Simulation summary

Within a mean-field microkinetic model on RPBE//rev-vdW-DF2 (worse than guessing on published processes), AB-type thermal Ru ALD on Ru(0001) (A = Ru(dmpd)(EtCp), B = (CH3)3CNH2) (doses: 10 Pa for 2 s then 100 Pa for 10 s, with 5 s purges, dmpd: 2,4-dimethylpentadienyl) (remark: this model missed its lab check; the model has no sink for the precursor's carbon, so any that stays limits growth; no growth of Ru; that may be false, as this functional puts deposition too far uphill) is found to have a net Ru atom uptake per ALD cycle at 100 °C of 0.00 atoms/nm² and a net Ru atom uptake per ALD cycle at 200 °C of 0.00 atoms/nm².